| Compound | Symmetry | System | Method | Remark | Result |
|---|---|---|---|---|---|
| outward H diffusion at Si-terminated C54 TiSi₂(111) | - | axes a < b < c, the most weakly bound atom of an adsorbed layer of 10.3 H atoms/nm² (7 per cell), with the others left on the surface, from its most stable site up to 2.15 Å deep to that on the surface, no tunneling | rev-vdW-DF2 + harmonic transition-state theory | not checked against measurements; the clean surface is partly reconstructed; the shallow and deep sites lie at nearly one depth; the layer reconstructs the surface, and other reconstructions may be lower | log₁₀(k/s⁻¹) at 200 °C 8.6; log₁₀(k/s⁻¹) at 300 °C 9.4; log₁₀(k/s⁻¹) at 400 °C 10.0 |
| V₄Zn₅ | I4/mmm | - | r²SCAN+rVV10//rev-vdW-DF2 | not checked against measurements | E_form -0.09 eV per atom |
| clean iridium (111) surface | - | ordered monolayer of the thiol C18H38S (R-SH → RS* + ½ H2, R = octadecyl), surface density 5.24 molecules per nm², 1 in each cell | optB88-vdW on rev-vdW-DF2 geometries | this kind of calculation missed its lab check; such changes were mostly too negative; noisy by about 0.05 eV | work function change upon coating -2.28 eV |
| perovskite-type SrTiO₃ with 2 Gd and 1 vacancy, both on the Sr sublattice, per 4 formula units | - | lowest-energy configuration found, zero stress, space group Pm, pseudocubic axes with a ≤ b ≤ c | PBEsol | not checked against measurements; omits the quantum motion that keeps real SrTiO3 non-polar; includes local shifts around the defects | average polar displacement of Ti along a 0.041 Å; average Ti polar off-centering along b 0.140 Å; site-averaged Ti polar displacement δc 0.000 Å |